Simulation summary

VMnCo4Si2 (space group R-3m) by DFT-r2SCAN -> real dielectric function ε1(633 nm) 13, dielectric loss factor ε″ at 633 nm wavelength 15